| formula | space group | system | theory | relative change in the (11-20) interplanar spacing [%] |
|---|---|---|---|---|
| Zr3Al3C5 | P6_3/mmc | -1.2% (11-20) biaxial strain | DFT (PBEsol) | 0.638 |